Simulation summary

With r²SCAN, we obtain for Ba$_2$GeO$_4$ [Pnma, orthorhombic] (calculated at 300 K) a lattice contribution to the thermal conductivity along a within one grain of size 100 nm of 1.1 W/m·K, a lattice thermal conductivity along the b axis within a single 100 nm grain of 1.4 W/m·K and a κ$_L$ along c in a single 100 nm grain of 1.5 W/m·K. Calculations on Be$_2$RbPH$_2$ [Cmcm, orthorhombic] (calculated at 600 K) with r²SCAN yield a lattice contribution to the thermal conductivity along a within one grain of size 100 nm of 0.77 W/m·K, a lattice thermal conductivity along the b axis within a single 100 nm grain of 0.72 W/m·K and a κ$_L$ along c in a single 100 nm grain of 5.5 W/m·K. Calculations on tetragonal inverse spinel Zn$_2$GeO$_4$ (calculated at 600 K) with r²SCAN yield a lattice contribution to the thermal conductivity along a within one grain of size 100 nm of 3.3 W/m·K, a lattice thermal conductivity along the b axis within a single 100 nm grain of 3.3 W/m·K and a κ$_L$ along c in a single 100 nm grain of 3.6 W/m·K. With r²SCAN, we obtain for Cr$_2$S$_3$ [P2$_1$/m, monoclinic] (calculated at 600 K) a lattice contribution to the thermal conductivity along a within one grain of size 100 nm of 2.6 W/m·K, a lattice thermal conductivity along the b axis within a single 100 nm grain of 7.3 W/m·K and a κ$_L$ along c in a single 100 nm grain of 2.7 W/m·K. Calculations on rhabdophane-type SmPO$_4$ [P6$_4$22, hexagonal] (calculated at 300 K) with r²SCAN yield a lattice contribution to the thermal conductivity along a within one grain of size 100 nm of 2.6 W/m·K, a lattice thermal conductivity along the b axis within a single 100 nm grain of 2.6 W/m·K and a κ$_L$ along c in a single 100 nm grain of 4.4 W/m·K. Calculations on PdBaTeO$_6$ [P312, trigonal] (calculated at 300 K) with r²SCAN yield a lattice contribution to the thermal conductivity along a within one grain of size 100 nm of 7.5 W/m·K, a lattice thermal conductivity along the b axis within a single 100 nm grain of 7.5 W/m·K and a κ$_L$ along c in a single 100 nm grain of 2.9 W/m·K. With r²SCAN, we obtain for TiSrSi$_2$O$_7$ [Cmcm, orthorhombic] (calculated at 600 K) a lattice contribution to the thermal conductivity along a within one grain of size 100 nm of 2.8 W/m·K, a lattice thermal conductivity along the b axis within a single 100 nm grain of 1.3 W/m·K and a κ$_L$ along c in a single 100 nm grain of 3.0 W/m·K. Calculations on AlScZnO$_4$ [Imma, orthorhombic] (calculated at 300 K) with r²SCAN yield a lattice contribution to the thermal conductivity along a within one grain of size 100 nm of 8.0 W/m·K, a lattice thermal conductivity along the b axis within a single 100 nm grain of 8.6 W/m·K and a κ$_L$ along c in a single 100 nm grain of 7.6 W/m·K.